First-principles data

We ran MACE-MPA-0 (machine-learned potential) on MoNb₂Zr (Cmmm) and found that its highest zone-centre vibration of the computed cell is 195.6 cm⁻¹.
We ran r2SCAN+D3(BJ)-ATM on BiCaBaSbO₆ (R3) and found that its highest zone-centre vibration of the computed cell is 677.3 cm⁻¹ and its energy of mixing from Ca2BiSbO6 and Ba2BiSbO6 in the R-3 structure is 25.70 meV/atom.
We ran r2SCAN meta-GGA on CaZrGeO5 (C2/c) and found that its highest zone-centre vibration of the computed cell is 856.6 cm⁻¹.
When Cd₂K₂SPo₂ (C2/m) is calculated with DFT-LDA, the highest zone-centre vibration of the computed cell is 316.0 cm⁻¹.
When HfCa₆O₈ (Fm-3m) is calculated with r2SCAN meta-GGA, the highest zone-centre vibration of the computed cell is 617.6 cm⁻¹.
When NiPt₂Zr (P4/mmm) is calculated with PET-OMat-S (machine-learned potential), the highest zone-centre vibration of the computed cell is 212.2 cm⁻¹.
When RbKHgSe (I-4m2) is calculated with GGA-PBEsol, the highest zone-centre vibration of the computed cell is 114.8 cm⁻¹.
We ran HSE06 hybrid DFT on ZnCuAgSiTe₄ (I-4) and found that its highest zone-centre vibration of the computed cell is 340.3 cm⁻¹.